Computed values

zinc-blende GeSi / r²SCAN+rVV10 / magnetization M 0.00 Bohr magnetons per atom
NTiZr4 (C2/c, no. 15) / r2SCAN / magnetization M 0.00 Bohr magnetons per atom
Ca5O24Tc6 (C2, no. 5) / r2SCAN (remark: the magnetic order is undecided) / magnetization M 0.06 Bohr magnetons per atom
CsO32RbSb2Te6Zn8 (P2, no. 3) / r2SCAN / magnetization M 0.00 Bohr magnetons per atom
Bi16Se3 (R-3m, no. 166) / r²SCAN+D4 / magnetization M 0.00 Bohr magnetons per atom
Li2N4ZnZr2 (Pm, no. 6) / HSE06 / magnetization M 0.00 Bohr magnetons per atom
GeNiTa (Pnma, no. 62) / r2SCAN / magnetization M 0.00 Bohr magnetons per atom
BeHgTe6Zn4 (P-42_1m, no. 113) / r²SCAN+rVV10 / magnetization M 0.00 Bohr magnetons per atom
Ca7GaLiMg15O24 (P3m1, no. 156) / PBE0 / magnetization M 0.00 Bohr magnetons per atom
CrNbSe5 (P2_1/m, no. 11) / r²SCAN+rVV10 (remark: the magnetic order is undecided) / magnetization M 0.41 Bohr magnetons per atom
LaNaSe2 (C2/m, no. 12) / r²SCAN+rVV10 / magnetization M 0.00 Bohr magnetons per atom
BiO6Y3 (Ia-3, no. 206) / HSE06 / magnetization M 0.00 Bohr magnetons per atom
AsB2F14Y (P2_1/m, no. 11) / r2SCAN / magnetization M 0.00 Bohr magnetons per atom
NiSb4SnZr10 (I422, no. 97) / r2SCAN (remark: the magnetic order is undecided) / magnetization M 0.00 Bohr magnetons per atom
Na2Nb4O5Cl2 (I4/mmm) / r2SCAN / magnetization M 0.00 Bohr magnetons per atom
Y2Cu5Be2Al3 (P2/m) / r2SCAN / magnetization M 0.00 Bohr magnetons per atom